Simulation summary

We ran hybrid DFT (HSE06) on a potassium-on-barium substitution (KBa) in BaMg2Bi2 (P-3m1, no. 164) and found that its (1−/0) acceptor level above the valence band is 0.02 eV and its (1−/0) acceptor level below the conduction band is 1.10 eV. When an iron-on-strontium substitution (FeSr) in ordered Ba0.5Sr0.5O (R-3m, no. 166) (under the most favorable growth conditions for the defect) is calculated with r2SCAN with HSE06 band edges, the defect formation energy at the valence band maximum (q = -2) is 9.88 eV. When a vanadium-on-zinc antisite in Zn2VN3 (Cmc2_1, no. 36) is calculated with r2SCAN with HSE06 band edges (remark: further charges may be stable), the (2+/3+) triple donor level above the valence band is 1.09 eV, the (2+/3+) triple donor level below the conduction band is 1.26 eV, the (1+/2+) double donor level above the valence band is 1.44 eV and the (1+/2+) double donor level below the conduction band is 0.90 eV. We ran DFT (r2SCAN) on the fluorine–nitrogen complex (FO–NO) in zircon-type ZrSiO4 (remark: the host may rearrange around F_O–N_O(-2)) and found that its (2−/0) transition level above the valence band is 5.00 eV. We ran r2SCAN+rVV10 with HSE06 band edges on a lithium-on-sodium substitution (LiNa) in antifluorite Na2Se (under the most favorable growth conditions for the defect) and found that its defect formation energy at the valence band maximum (q = 0) is 0.31 eV. When Te on Se's site in AgGaTeSe (Cc) (in the growth that favours it most) is calculated with r2SCAN+rVV10 with HSE06 band edges, the defect formation energy at the valence band maximum (q = +2) is 0.92 eV, the defect formation energy at the valence band maximum (q = +1) is 0.37 eV and the defect formation energy at the valence band maximum (q = 0) is 0.03 eV. When NiPt3(101) surface (I4/mmm, no. 139) (terminated by Ni over Pt and, on the other side, terminated by Pt over Pt and Pt) is calculated with DFT (r2SCAN), the averaged surface energy E_surf is 1.94 J/m² and the mean tensile surface stress τ (in-plane average) is 1.3 N/m. We ran r2SCAN+rVV10 on Ca2BN (C2/m) and found that its stacking period per layer in the parent crystal is 6.40 Å and its minimum interatomic separation between neighbouring layers is 4.04 Å.